Calculated properties

Compound & Space group & Theory & Theoretical band gap [eV] \\
\hline
MgCdTe2 & P3m1 & HSE06@PBE & 2.11 \\